DFT results

Compound	Space group	Case	Functional	Computed E_g [eV]
SnCd4SeTe4	I4/mmm	on the lattice of SnGe4SeTe4	HSE06	0.00